Computed values

the reaction H2* → 2 H* on Rh(111) precovered with 11.9 F per nm², 1.01 nm² cell by harmonic transition-state theory on r2SCAN+rVV10//rev-vdW-DF2 (remark: the same calculation in rev-vdW-DF2 missed its lab check on clean surfaces' barriers; the saddle has no imaginary mode on a rigid slab; the saddle is mainly another motion than the bond's breaking; the slab's lower magnetic state isn't used) -> log10 k_fwd (s⁻¹) at 200 °C 6.0, log10 k_fwd (s⁻¹) at 300 °C 7.1, log10 k_fwd (s⁻¹) at 400 °C 8.0, log10 of the site-normalized backward rate constant in s⁻¹ at unit coverages, 300 °C 12.4, log10 of the reactive uptake coefficient at 300 °C, excluding site blocking by the layer -4.3